* PbBeZn2Te4 in P3m1: GLLB-SC directionally averaged hole effective mass (harmonic mean) 0.367 mₑ
* Zn3PrBi2 in P-3m1, +2.4% biaxial strain in the (0001) plane: PBEsol+SOC net spin moment 0.41 μ_B/atom
* Ru11Si5 in Pm-3m: GGA-PBEsol (remark: without LO-TO splitting) highest optical phonon frequency at Γ 384 1/cm
* HfRuNiSi2 in Cccm: GGA-PBEsol formation energy per atom -0.79 eV atom⁻¹
* PuGa in I4/mmm: r2SCAN+SOC average DOS within approximately ±0.2 eV of the Fermi level 1.277 states/eV per atom, largest single-site spin moment (m_max) 5.192 Bohr magnetons, largest absolute orbital contribution to an atom's magnetic moment 1.558 Bohr magnetons
* ordered Si0.375Ge0.625O2 in P1, at 1.5 GPa: PBEsol+D3 electron effective mass m* 0.44 mₑ
* Mn2CoPb3 in Cmmm, on the lattice of Mn2CoSn3: GGA-PBEsol mean nearest-neighbour distance 2.634 angstrom, Pb-site bond length averaged over the 6 nearest neighbours 2.653 angstrom
* Cd2AlIn3S8 in R-3m: MACE-MPA-0+D3(BJ) (machine-learned potential) compression modulus 74 GPa
* Co2Ru4Ni6Cu3 in C2/m, -2.25% uniaxial strain along [010]: HSE calculated VBM–CBM gap 0.00 eV
* CaZnO2 in Pmmn: mBJ electron effective mass m* 0.42 mₑ
* La3B2C2N2 in C2/m, -0.5% biaxial strain in the (100) plane: r²SCAN average DOS within approximately ±0.2 eV of the Fermi level 0.221 states/eV per atom, strain energy 0.559 meV atom⁻¹, mean in-plane normal stress in the tension-positive convention -0.973 GPa
* Nb2Sn3SSe9 in P3m1, +3% biaxial strain in the (0001) plane: r2SCAN+rVV10 unit-cell edge length a 3.801 angstrom, c-axis lattice parameter 30.23 angstrom, crystallographic density D_x 5.641 g cm⁻³, mean nearest-neighbour distance 2.679 angstrom, shortest Nb nearest-neighbour distance 2.664 angstrom, d_max from Nb to its first coordination shell 2.665 angstrom
* CoPt2Ni3Si6 in P4mm, +1% uniaxial strain along [110]: SG4 average DOS within approximately ±0.4 eV of the Fermi level 0.300 states/eV per atom, strain energy 1.110 meV atom⁻¹, longitudinal stress in uniaxial tension (+) or compression (−) 2.938 GPa
* CaBi2TiO6 in R3: r²SCAN volume per atom 14.1 Å³/atom
* CuPS3 in C2/m, C2/m order with 43% unlike pairs: WC (remark: doubtful: it includes the strain energy of another functional's geometry) formation energy per atom 0.01 eV atom⁻¹
* BaZnBiSb in I4/mmm: GGA-PBEsol average DOS within approximately ±0.2 eV of the Fermi level 0.209 states/eV per atom, isotropic shear modulus μ (Hill approximation) 23.04 GPa, Young's modulus (Voigt–Reuss–Hill average) 57.98 GPa, elastic stiffness constant C11 80.03 GPa, elastic stiffness constant C12 33.67 GPa, elastic stiffness constant C13 25.19 GPa
* Zr2WRu3Si3 in Amm2: SG4 formation energy per atom -0.79 eV atom⁻¹
* ZrPdSb in Pnma: r²SCAN formation energy per atom -0.81 eV atom⁻¹
* FeCoNi2 in I4/mmm, -2.4% biaxial strain in the (001) plane: r²SCAN strain component in the direction normal to (001) 2.221 %
* Sc5CoGa4 in P4/mmm, -3% biaxial strain in the (001) plane, other dimensions held: MS-PBEl calculated VBM–CBM gap 0.00 eV
* Zr2HgGa in P4/mmm: DFT-LDA calculated VBM–CBM gap 0.00 eV
* Mn2Co4AlSn in R-3m, on the lattice of Mn2Co4AlGe: r²SCAN elastic stiffness constant C13 141.0 GPa, elastic stiffness constant C33 498.4 GPa, elastic stiffness constant C44 113.8 GPa, largest single-site spin moment (m_max) 3.029 Bohr magnetons, ν (Hill average) 0.286, polycrystalline longitudinal elastic wave velocity v_l 6.946 km/s
* Sc3Y2Ga2N7 in R3m: MACE-MPA-0 (machine-learned potential) (remark: without LO-TO splitting) highest optical phonon frequency at Γ 602 1/cm
* Pd2Si in P-62m, +2% biaxial strain in the (10-10) plane, other dimensions held: GGA-PBEsol average DOS within approximately ±0.2 eV of the Fermi level 0.217 states/eV per atom, strain energy 13.79 meV atom⁻¹, mean in-plane normal stress in the tension-positive convention 7.434 GPa
* PdPt2NiGe2 in P3m1, at 3 GPa: r²SCAN calculated VBM–CBM gap 0.00 eV
* orthorhombic dinickel silicide, +2% uniaxial strain along [010], other dimensions held: GGA-PBEsol average DOS within approximately ±0.4 eV of the Fermi level 0.431 states/eV per atom, strain energy 4.781 meV atom⁻¹, longitudinal stress in uniaxial tension (+) or compression (−) 6.995 GPa
* W2Co3Cu in R-3m, on the lattice of Nb2Co3Cu: HSE net spin moment 1.21 μ_B/atom
* ZnBr3 in C2: GGA-PBEsol transverse wave speed c_T in a polycrystalline solid 1.040 km/s, elastic Debye temperature θ_D 107.4 K
* NaCu2VTe4 in P-42m: GGA-PBEsol volume per atom 31.5 Å³/atom
* Cu2CdSiSe2Te2 in C2, -1% uniaxial strain along [001]: r²SCAN calculated VBM–CBM gap 0.72 eV
* SbN9 in R-3, at 1 GPa: rev-vdW-DF2 median optical transition energy E_med 5.071 eV
* Sc2Se2Te in Immm, -1% biaxial strain in the (001) plane: SCAN+rVV10 directionally averaged hole effective mass (harmonic mean) 0.241 mₑ, strain energy 2.591 meV atom⁻¹, mean in-plane normal stress in the tension-positive convention -1.343 GPa